Computed values

bare wurtzite ZnO(10-10), ligand transfer O* + SiF4 → O-SiF3* + F*, which hands F to a top Zn atom (originally bonded to 3 O), 1.34 nm² cell / r²SCAN+rVV10 (remark: the saddle covers only a later part of the step) / Bader charge of the reacting Zn atom at the transition state: 1.32 e / Bader charge of the reacting O atom at the transition state: -1.53 e / Bader charge of the reacting Si atom at the transition state: 3.37 e / Bader charge of the reacting F atom at the transition state: -0.77 e